Computed values

Compound, Symmetry, Case, Method, Remark, Result
"atomic F adsorbed on bare α-quartz SiO2(0001), closed by siloxane bridges", -, surface concentration 0.70E14 cm-2, rev-vdW-DF2//r²SCAN+rVV10, not checked against measurements; a bond of the surface opens, "adsorption energy, negative when adsorption is favourable -2.29 eV; adsorption energy per half F₂ molecule consumed, free F₂ as reference -1.11 eV"
amorphous In-Ga-Zn oxide (In:Ga:Zn = 1:4:1), -, "O atom (bonded to 2 Ga and 1 Zn at 1.81 to 1.89 Å), defect-free, quenched sample 1", r2SCAN meta-GGA, such values missed their lab check; a learned potential made the glass, electric quadrupole coupling constant C_Q of the O-17 nucleus 5.75 MHz; asymmetry parameter η of the electric field gradient tensor 0.49
"Si(100)(2×1)-Cl, one Cl atop each dimer atom", -, "etch step (*Ge)SiCl3 + *Ge-Cl → *Ge-*Ge + SiCl4(g) (SiCl4 leaving, with a neighbour's Cl; once the site has reacted with 2 Cl2; Ge in place of three of the site's Si neighbours), simulation cell with a 1.18 nm² cross-section parallel to the surface", HSE06-D3(BJ)//r²SCAN+rVV10, r2SCAN+rVV10 missed its lab check on desorption; includes the strain of a crowded layer; other bonds change too, E_rxn to the isolated products -0.68 eV
otherwise clean Ge(001)-2×1 in which one Sb atom replaces the first atom's dimer partner, -, "reaction Cl* + H* → HCl(g) (recombinative desorption) at neighbouring atoms of two dimers in one row (Ge-Cl and Ge-H), cell cross-section 2.56 nm² parallel to the surface", RPBE//r²SCAN+rVV10, r2SCAN+rVV10 missed its lab check on barriers; no saddle was found, E_act 1.39 eV
the gas-phase dissociation W(CO)3(NH3)⁺ → W(CO)3⁺ + NH3, -, -, ωB97M-V//ωB97X-D3(BJ), not checked against measurements; far from the other functionals, energy of dissociation at 0 K 2.42 eV
low-density a-InGaZnO₄ model with ρ = 4.75 g·cm⁻³, -, "Ga atom (bonded to 4 O; 3.33 Å from the defect) at an O vacancy (charge 0; the missing O was bonded to 2 In, 1 Ga and 1 Zn; nearest metals Zn at 1.8 Å, Ga at 1.9 Å, In at 2.6 Å, In at 2.6 Å and Ga at 3.3 Å)", HSE06 on r²SCAN geometries, such values missed their lab check; a learned potential made the glass, ⁷¹Ga quadrupole coupling constant (C_Q) -21.9 MHz
an N vacancy near the interface of Si3N4 on the polar faces of GaN, -, "1.4 Å into the GaN from interface 1, the Ga face, (0001), of GaN against Si3N4, at a site bonded to 4 Ga", TASK, one site in one model; shallow levels aren't counted, preferred charge state in the p-type limit (Fermi level at the GaN VBM) 1 e; most stable defect charge when the Fermi energy is at the bottom of the GaN conduction band -1 e
4H-SiC, P63mc, "F on C's site, in its lowest form at each charge", DD-r²SCAN, not checked against measurements, "relaxation volume for q = +3, EF at the VBM 4.7 Å3; ΔV_rel (q = +3, EF = EC) 6.1 Å3; rate of change of the formation energy with equibiaxial tensile strain in (001), charge +3, Fermi level at the top of the valence band -226 meV/%; dE_f/dε for uniaxial stress ∥ [100] (ε > 0 in tension, q = +3, EF = E_VBM, min. over orientations) -104 meV/%; strain coefficient of the formation energy (tension positive) for uniaxial loading along [100] with free lateral relaxation, most positive over orientations, charge +3, Fermi level at EV -83 meV/%"
Ti vacancy in a stack of amorphous HfO2 between Ti3AlC(001) electrodes, -, "in the outermost electrode layer at interface 1, site coordinated by 4 Al, 1 C and 1 O, areal density 7.2×10¹³ cm⁻²", DFT (PBEsol), one site in one model; includes a wider rearrangement of the stack; the oxide holds a little charge at the Fermi level; only its sign was checked against measurements, "change in electron barrier height, ΔΦB,n (positive = higher EWF) 0.14 eV"
wurtzite BeO, "P6₃mc, No. 186", "Si substitutional on Be (SiBe), uncharged defects, mean over crystal directions", PBEsol (partly with r²SCAN force constants) + T-matrix and Boltzmann transport, "the same calculation in r2SCAN missed its lab check; rough, as a distortion around the defect is nearly unstable", number density of defects degrading the 300 K lattice thermal conductivity by 10% 4.1e+18 per cm³; number density of defects degrading the 300 K lattice thermal conductivity by 50% 4.5e+19 per cm³
"Gd,Sc-codoped polar orthorhombic (Pca2_1) Hf₀.₅Zr₀.₅O₂ with Gd on 3.12% and Sc on 3.12% of the cation sites and compensating vacancies on 1.56% of the O sites", -, "cell and ions relaxed to zero stress, single Hf₁₅Zr₁₅GdScO₆₃ SQS cell, single-domain state, 1 along the long axis, 3 along P measured from the fluorite phase", DFT (PBEsol), not checked against measurements, "piezoelectric coefficient d33 -2.2 pm/V; piezoelectric coefficient d31 -1.4 pm/V; piezoelectric coefficient d32 -3.0 pm/V; piezoelectric coefficient d15 -2.0 pm/V; piezoelectric coefficient d24 8.5 pm/V; effective thin-film piezoelectric constant d33,f, clamped in plane, along c -3.64 pm/V"
the reaction CH3C* → CH3* + C* on Mo(111), -, -, r²SCAN+rVV10//rev-vdW-DF2, the same calculation in rev-vdW-DF2 missed its lab check, "intrinsic activation energy of the surface step, from the adsorbed reactant 1.10 eV"
(0001)-oriented wurtzite-type AlN between Zr(0001) electrodes at zero bias, -, "8 cation planes thick, hcp Zr strained to fit the film, single domain", r²SCAN+rVV10, the same calculation in HSE06 missed its lab check; an electrode reconstructed; an interface reacted, electron Schottky barrier height with polarization pointing away from the interface 2.21 eV; electron barrier height for polarization directed toward the interface 2.73 eV; hole Schottky barrier height with polarization pointing away from the interface 2.73 eV; p-type SBH (polarization into the interface) 2.21 eV
anatase (O₂Ti), -, "H–H complex (Hᵢ–Hᵢ), C_2h configuration in charge state +2", HSE06 at r²SCAN's lattice, -, 2nd shortest H–O bond length at the defect 0.973 angstrom; H···O distance from the other of the defect's two H atoms to the nearest acceptor it faces 2.136 angstrom; d_min(H–O) at the defect 0.973 angstrom; d(H···O) to the closest acceptor faced by one of the two H atoms in the defect 2.135 angstrom
tetragonal (P42/nmc) ZrO2 with Mo on 12.5% of the cation sites and compensating vacancies on 6.25% of the cation sites, -, "stress-free, one quasi-random Zr26Mo4O64 cell", r²SCAN+rVV10, "this method missed its lab check; the tetragonal cell is distorted, and is tetragonal only on average", mean static relative permittivity at constant strain 33.7; lowest principal static κ at fixed strain 25.9; second-largest principal static permittivity at constant strain 35.0; greatest principal value of the static relative permittivity tensor at zero strain change 40.1
2H-MoSe2, P63/mmc, interstitial Cl, r²SCAN+rVV10 with HSE06 band edges, a lower state may be missing, most positive thermodynamically stable charge state 1 e; lowest charge state that is stable -1 e